{"formula": "FePdB2", "sg": "#38", "xc": "r2SCAN", "remark": "doubtful: it includes the strain energy of another functional's geometry", "formation enthalpy [eV/atom]": -0.05}
{"formula": "WCTe", "sg": "#36", "xc": "PBE", "remark": "doubtful: it includes the strain energy of another functional's geometry", "formation enthalpy [eV/atom]": 0.61}
{"formula": "HfZrO4", "sg": "Cmmm", "xc": "r2SCAN", "remark": "doubtful: it includes the strain energy of another functional's geometry", "formation enthalpy [eV/atom]": -3.73}
{"formula": "Pb3C2Ge", "sg": "#8", "xc": "PBE", "remark": "doubtful: it includes the strain energy of another functional's geometry", "formation enthalpy [eV/atom]": 1.12}
{"formula": "Li4AgCuBi2", "sg": "#160", "xc": "PBE", "formation enthalpy [eV/atom]": -0.33}
{"formula": "Y2MgP2Br2", "sg": "R3m", "xc": "TPSS", "remark": "doubtful: it includes the strain energy of another functional's geometry", "formation enthalpy [eV/atom]": -1.35}
{"formula": "TeMoO6", "sg": "P4/mmm", "xc": "PBE", "formation enthalpy [eV/atom]": -1.30}
{"formula": "InGa2P2As", "sg": "#8", "xc": "r²SCAN+D3(BJ)", "remark": "doubtful: it includes the strain energy of another functional's geometry", "formation enthalpy [eV/atom]": -0.43}
{"formula": "ZrTiN2", "sg": "#5", "xc": "PBE", "remark": "doubtful: it includes the strain energy of another functional's geometry", "formation enthalpy [eV/atom]": -1.69}
{"formula": "BaSrSb", "sg": "#44", "xc": "LDA", "remark": "doubtful: it includes the strain energy of another functional's geometry", "formation enthalpy [eV/atom]": -0.95}
{"formula": "HfTi2VO8", "sg": "#44", "xc": "PBEsol", "formation enthalpy [eV/atom]": -3.04}
{"formula": "BaSnZr2O6", "sg": "#25", "xc": "PBEsol", "formation enthalpy [eV/atom]": -2.93}
{"formula": "RbNiZrF7", "sg": "Cmcm", "xc": "PBE+U", "formation enthalpy [eV/atom]": -3.40}
{"formula": "Sb4SeTe5", "sg": "#8", "xc": "rev-vdW-DF2", "formation enthalpy [eV/atom]": -0.10}
{"formula": "KAlTe2", "sg": "#156", "xc": "LDA", "remark": "doubtful: it includes the strain energy of another functional's geometry", "formation enthalpy [eV/atom]": -0.45}
{"formula": "sodium gallate", "sg": "#156", "xc": "MACE-MPA-0 (machine-learned potential)", "formation enthalpy [eV/atom]": -1.73}
{"formula": "Ti4Mo4C5", "sg": "Cm", "xc": "PET-OMAD-S (machine-learned potential)", "formation enthalpy [eV/atom]": -0.54}
{"formula": "chalcopyrite lithium indium telluride", "sg": "#122", "xc": "r2SCAN", "formation enthalpy [eV/atom]": -0.79}
{"formula": "Zr2Pb4C3Ge3", "sg": "P3m1", "xc": "PET-MAD-S 1.6 (machine-learned potential)", "remark": "doubtful: it relaxed to a cell whose proportions differ from the given one's by over 8%", "formation enthalpy [eV/atom]": 0.59}
{"formula": "Sn3CO8", "sg": "#156", "xc": "PBE", "formation enthalpy [eV/atom]": -0.96}
{"formula": "Ag3AuCu2Sn2", "sg": "#38", "xc": "PET-OMat-S (machine-learned potential)", "formation enthalpy [eV/atom]": 0.01}
{"formula": "TiNbN2", "sg": "#123", "xc": "PBE", "formation enthalpy [eV/atom]": -1.35}
{"formula": "AsNbS4", "case": "sheet", "xc": "PET-OMat-S (machine-learned potential)", "formation enthalpy [eV/atom]": -0.36}
{"formula": "SiGe", "sg": "#119", "xc": "r2SCAN", "formation enthalpy [eV/atom]": 0.02}
{"formula": "Fe2Co2PdNi3", "sg": "#25", "xc": "PBEsol", "formation enthalpy [eV/atom]": -0.03}
{"formula": "SrIr2", "sg": "Fd-3m", "xc": "MACE-MPA-0 (machine-learned potential)", "formation enthalpy [eV/atom]": -0.27}
{"formula": "Hf2Zr3O10", "sg": "C2/m", "xc": "MACE-MPA-0 (machine-learned potential)", "formation enthalpy [eV/atom]": -3.53}
{"formula": "MnFePdNi9", "sg": "#99", "xc": "PBEsol", "formation enthalpy [eV/atom]": -0.04}
{"formula": "NbGe2Sb", "sg": "#160", "xc": "PBEsol", "formation enthalpy [eV/atom]": 0.06}
{"formula": "Sn3SiS8", "sg": "Pmmm", "xc": "PBE", "formation enthalpy [eV/atom]": -0.17}
{"formula": "MgS2", "sg": "#194", "xc": "PBE", "formation enthalpy [eV/atom]": -0.84}
{"formula": "Mg4Hf2SnSiN8", "sg": "#1", "xc": "SevenNet-0+D3(BJ) (machine-learned potential)", "formation enthalpy [eV/atom]": -1.16}